formula & space group & system & theory & remark & conduction-band effective mass [m_0] \\
\hline
Zn$_5$MgSiO$_8$ & Immm & - & r2SCAN+D3(BJ) & - & 0.29 \\
Ga$_2$Al$_2$S$_5$Se & C2 & +1.5% biaxial strain in the (001) plane, other dimensions held & DFT-HSE06 & - & 0.14 \\
sodium hydrogen selenide & Ama2 & - & optB88-vdW & - & 0.30 \\
BaSCl & C2/m & - & DFT-PBEsol & - & 0.83 \\
Bi$_2$Sr$_2$O$_7$ & C2/m & on the lattice of Ba2Bi2O7 & DFT-PBEsol & - & 0.44 \\
hexagonal delafossite CuYO$_2$ & - & -3% biaxial strain in the (0001) plane & DFT-PBEsol & - & 0.68 \\
RbAg2AuSe2 & C2/m & - & DFT-HSE06 & - & 0.38 \\
tetragonal strontium tungstate & - & +3% uniaxial strain along [110], other dimensions held & mBJ & - & 3.78 \\
Ge$_2$BiNbO$_6$ & R3 & on the lattice of Sn2BiNbO6 & r2SCAN+rVV10 & - & 3.79 \\
CdCu$_2$GeS$_2$Se$_2$ & C2 & - & DFT-r2SCAN & - & 0.08 \\
RbBe4As3 & P4/mmm & - & DFT-r2SCAN & - & 0.38 \\
perovskite BiSrO$_3$ & - & +3% biaxial strain in the (010) plane & optB88-vdW & - & 0.40 \\
C9H5N & P-1 & +1.5% biaxial strain in the (001) plane, other dimensions held & HLE16 & doubtful & 3.93 \\
C6H7NO3 & P21/m & - & rVV10 & - & 2.95 \\
Ag$_2$B$_2$S$_3$Se & P1 & P1 order with 42% unlike pairs & DFT-PBEsol & - & 0.38 \\
AlYCO & R-3m & -2.4% uniaxial strain along [11-20] & DFT-r2SCAN & - & 0.39 \\
Al$_5$InN$_6$ & P3m1 & -1% biaxial strain in the (0001) plane & DFT-PBEsol & - & 0.38 \\
CI$_3$F$_3$Si & C2/m & at 4.5 GPa & rVV10 & - & 0.91 \\
mixed-valence perovskite CsAuBr₃ & - & -0.8% biaxial strain in the (001) plane & DFT-PBEsol & doubtful: the gap is so narrow that the bands may be inverted & 0.10 \\
LiRbGeF$_6$ & P312 & - & PBEsol+D3 & - & 0.79 \\
WTiO$_5$ & Pmc2$_1$ & - & DFT-r2SCAN & - & 1.00 \\
Sn$_2$SrBa$_3$O$_8$ & Amm2 & - & DFT-PBEsol & - & 0.37 \\
cubic cesium lead chloride & Pm-3m & - & DFT-r2SCAN & - & 0.28 \\
Mg$_2$Sb$_2$O$_7$ & C2/m & - & AK13 & - & 0.50 \\
Cs6TaNbTe8 & P-43m & - & HLE17 & - & 1.43 \\
AlZnCuSe$_3$ & Cm & - & SG4 & - & 0.10 \\
aluminum nitride & F-43m & at 12 GPa & LAK & - & 0.38 \\
CFN & I4mm & - & N12 & - & 0.86 \\
cadmium metaborate & Cccm & - & SCAN & - & 0.50 \\
CdSrRb$_2$Sb$_2$ & P-4m2 & - & DFT-r2SCAN & - & 0.13 \\
Li$_2$HSbS$_4$ & P1 & - & DFT-HSE06 & doubtful & 0.88 \\
Sn$_2$RbAgO$_3$ & R-3m & - & DFT-PBEsol & doubtful & 0.80 \\